DFT results

Mg5Y (space group Cmmm), +2.4% shear strain between [001] and [100]; PET-OMAD-S (machine-learned potential); energy relative to the unstrained cell: 1.339 meV/atom; shear stress: 0.746 GPa
Ti₆In₂O (space group P3̄m1, No. 164); N12; volume: 15.8 Å³ per atom
Al₂B₃As₃Sb₂ (space group Imm2, No. 44), under 16 GPa pressure; MACE-MPA-0 (machine-learned potential) (remark: doubtful: it relaxed to a cell whose proportions differ from the given one's by over 8%; without LO-TO splitting); highest zone-center phonon frequency: 606 cm⁻¹
rocksalt HfC; vdW-DF-cx; density of states within about 0.4 eV of the Fermi level: 0.143 states/eV per atom